Computed values

- Re adatom on a free-standing 1H-WSe2 monolayer containing a single top-layer Se vacancy, at the transition state for passing through: r²SCAN+rVV10 height above the mid-plane of the sheet -0.33 angstrom, net atomic charge of Re from Bader analysis 0.33 e, Hirshfeld moment on Re 0.01 Bohr magnetons, total magnetic moment 1 Bohr magnetons, minimum Re–W distance 2.38 angstrom, minimum Re–Se distance 2.47 angstrom
- 1T-SnS2 monolayer, free-standing, with one top-side S point vacancy and one Nb atom, at its deepest site: r²SCAN+rVV10 height above the mid-plane of the sheet -1.34 angstrom, net atomic charge of Nb from Bader analysis 1.51 e, minimum Nb–S distance 2.34 angstrom, minimum Nb–Sn distance 2.79 angstrom
- individual Zn atom on a free-standing 1H-MoTe2 monolayer in which O occupies one Te site of the upper Te plane, at the transition state for passing through: r²SCAN+rVV10 height above the mid-plane of the sheet -2.16 angstrom, net atomic charge of Zn from Bader analysis 0.32 e, Hirshfeld moment on Zn 0.12 Bohr magnetons, total magnetic moment 2 Bohr magnetons, minimum Zn–Te distance 2.41 angstrom, minimum Zn–Mo distance 2.82 angstrom
- one Ta atom on suspended single-layer 1H-MoSe2 with a vacancy cluster of one Mo plus three nearest-neighbour Se atoms, cut from the top face, at the transition state for passing through: r²SCAN+rVV10 height above the mid-plane of the sheet -0.62 angstrom, net atomic charge of Ta from Bader analysis 1.23 e, Hirshfeld moment on Ta 0.23 Bohr magnetons, total magnetic moment 1 Bohr magnetons, minimum Ta–Se distance 2.53 angstrom, minimum Ta–Mo distance 2.65 angstrom
- one Mg atom on free-standing monolayer 1H-MoTe2 with O in place of one Te of the upper face, at the transition state for passing through: r²SCAN+rVV10 height above the mid-plane of the sheet -2.53 angstrom, net atomic charge of Mg from Bader analysis 1.56 e, Hirshfeld moment on Mg 0.01 Bohr magnetons, total magnetic moment 0.0 Bohr magnetons, minimum Mg–Te distance 2.50 angstrom, minimum Mg–Mo distance 3.13 angstrom
- one C atom on free-standing monolayer h-BN with a Stone–Wales defect, the relaxed defect's two sides differ, and one is called the upper, at a site where it displaces an atom of the sheet: r²SCAN+rVV10 (remark: bonds of the sheet break open; new bonds form within the sheet; the atom heals the defect) height above the sheet's mid-plane 0.46 angstrom, radial distance from the surface normal through the defect centre 0.95 angstrom, distance d(C–N) from the guest C to the sheet's closest N 1.35 angstrom, distance d(C–B) from the guest C to the sheet's closest B 1.55 angstrom
- 1T-ZrS2 monolayer, free-standing, with one top-side S point vacancy and one Cd atom, at the transition state for passing through: r²SCAN+rVV10 height above the mid-plane of the sheet -0.35 angstrom, net atomic charge of Cd from Bader analysis 0.06 e, minimum Cd–S distance 2.54 angstrom, minimum Cd–Zr distance 2.69 angstrom, deformation energy, E_def, of the 2D sheet 2.30 eV
- 1T-TiS2 monolayer, free-standing, with one top-side S point vacancy and one W atom, at the transition state for passing through: r²SCAN+rVV10 (remark: a lower path may be missing) height above the mid-plane of the sheet -1.06 angstrom, net atomic charge of W from Bader analysis 0.88 e, Hirshfeld moment on W 0.62 Bohr magnetons, total magnetic moment 3.99 Bohr magnetons, minimum W–Ti distance 2.63 angstrom